First-principles data

crystal; system; method; result
gaseous VO2F; name: fluorodioxovanadium; ωB97M-V//ωB97X-D3(BJ); "contribution of vanadium 3d atomic orbitals to the molecular orbital holding the excess electron in the relaxed anion 70 %; contribution of vanadium 4s atomic orbitals to the molecular orbital holding the excess electron in the relaxed anion 17 %; contribution of oxygen 2p atomic orbitals to the molecular orbital holding the excess electron in the relaxed anion 11 %; rms radius of the anion orbital holding the extra electron after geometry relaxation 1.2 Å"
gaseous VO(OH)3; name: trihydroxooxovanadium; ωB97M-V//ωB97X-D3(BJ); "contribution of vanadium 3d atomic orbitals to the molecular orbital holding the excess electron in the relaxed anion 79 %; contribution of oxygen 2p atomic orbitals to the molecular orbital holding the excess electron in the relaxed anion 13 %; proportion of the added electron's orbital lying outside the occupied shells of the free atoms at the optimized anion geometry 5 %; rms radius of the anion orbital holding the extra electron after geometry relaxation 1.1 Å"
gaseous V(O)Me2; name: dimethyloxovanadium; ωB97M-V//ωB97X-D3(BJ); "contribution of vanadium 3d atomic orbitals to the molecular orbital holding the excess electron in the relaxed anion 79 %; contribution of vanadium 4s atomic orbitals to the molecular orbital holding the excess electron in the relaxed anion 15 %; rms radius of the anion orbital holding the extra electron after geometry relaxation 1.3 Å"
gaseous VO2Br; name: bromodioxovanadium; ωB97M-V//ωB97X-D3(BJ); "contribution of vanadium 3d atomic orbitals to the molecular orbital holding the excess electron in the relaxed anion 72 %; contribution of vanadium 4s atomic orbitals to the molecular orbital holding the excess electron in the relaxed anion 13 %; contribution of oxygen 2p atomic orbitals to the molecular orbital holding the excess electron in the relaxed anion 13 %; rms radius of the anion orbital holding the extra electron after geometry relaxation 1.2 Å"
gaseous V(OMe)3; name: trimethoxovanadium; ωB97M-V//ωB97X-D3(BJ); "contribution of vanadium 3d atomic orbitals to the molecular orbital holding the excess electron in the relaxed anion 79 %; contribution of vanadium 4s atomic orbitals to the molecular orbital holding the excess electron in the relaxed anion 15 %; rms radius of the anion orbital holding the extra electron after geometry relaxation 1.3 Å"
gaseous VOBr2; name: dibromooxovanadium; ωB97M-V//ωB97X-D3(BJ); "contribution of vanadium 3d atomic orbitals to the molecular orbital holding the excess electron in the relaxed anion 85 %; contribution of bromine 4p atomic orbitals to the molecular orbital holding the excess electron in the relaxed anion 13 %; rms radius of the anion orbital holding the extra electron after geometry relaxation 1.3 Å"
gaseous V(O)H2; name: dihydridooxovanadium; ωB97M-V//ωB97X-D3(BJ); "contribution of vanadium 3d atomic orbitals to the molecular orbital holding the excess electron in the relaxed anion 80 %; contribution of vanadium 4s atomic orbitals to the molecular orbital holding the excess electron in the relaxed anion 15 %; rms radius of the anion orbital holding the extra electron after geometry relaxation 1.2 Å"